formula, space group, case, method, remark, lowest zone-center optical phonon frequency (negative if imaginary) [cm^-1]
Ru2Sb3, No. 167, -, MACE-MPA-0 (machine-learned potential), -, -39.89
TiTa4W5, No. 123, -, EAM (force field), -, 52.07
Pt7Ni, No. 225, -, MACE-MPA-0 (machine-learned potential), -, 66.93
IrRu4Ni3, No. 10, -, MACE-MPA-0 (machine-learned potential), -, 65.37
SrCoSn2Ge, No. 107, -, PET-OMat-S (machine-learned potential), -, 81.38
Al8Ge, No. 139, -, DFT-HSE06, -, 77.55
Ga2Al3B3N8, P-6m2, -, MACE-MPA-0+D3(BJ) (machine-learned potential), -, -74.93
ZnGaSnBi3, Imm2, -, PET-OMAD-S (machine-learned potential), -, 22.62
Sb3Ga2N5, No. 119, -, SevenNet-l3i5 (machine-learned potential), -, -27.04
La2VAlO6, No. 123, -, MACE-MPA-0 (machine-learned potential), -, -166.6
CaTiAs2O8, No. 12, -, MACE-MPA-0 (machine-learned potential), -, 58.98
Y2Ni3, No. 64, -, DFT-HSE06, -, 57.15
TaNi6Sb, No. 123, -, DFT-r2SCAN, -, 108.0
C8H8OSe2, No. 2, -, rVV10, -, 30.53
COTe, No. 160, at 2 GPa, optB88-vdW, -, 122.2
C4H3OsO4P, Cc, -, SevenNet-l3i5+D3(BJ) (machine-learned potential), doubtful: it relaxed to a cell whose proportions differ from the given one's by over 8%, 35.69
NbV3CN3, No. 156, -, PET-OMat-S (machine-learned potential), -, 150.2
CoCu6, C2/m, -, MACE-MPA-0 (machine-learned potential), -, 101.8
KLaI4, P4/mmm, -, BEEF-vdW, -, 20.05
Ba6TiO8, Fm-3m, -, SevenNet-l3i5 (machine-learned potential), -, -122.4
cubic Laves phase YCo2, -, -, DFT-PBEsol, -, 113.6
CBrN, No. 59, at 1.5 GPa, r2SCAN+D3(BJ), -, 68.42
V2Mn, No. 139, -, MACE-MPA-0 (machine-learned potential), -, 213.6
Au4Pb, No. 87, -, DFT-HSE06, doubtful: it relaxed to a cell whose proportions differ from the given one's by over 8%, 37.16
Pb4HgS4Te, No. 87, -, MACE-MPA-0 (machine-learned potential), -, 14.68
CaPt3B, No. 99, -, DFT-HSE06, -, 92.42
Ca8Ni3Pb, Pm, -, PET-OMat-S (machine-learned potential), -, 21.45
CClN, Pmmn, -, PBEsol+D3(BJ), -, 68.80
Li3TaSe4, No. 121, -, PET-OMAD-S (machine-learned potential), -, 35.52
Mg2Cd5Se2Te5, R3m, -, PET-OMat-S (machine-learned potential), -, 17.82
NaGeSb, P63mc, -, PET-OMAD-S (machine-learned potential), -, 31.98
TiTa2NiSi4, No. 25, -, PET-OMat-S (machine-learned potential), -, 86.50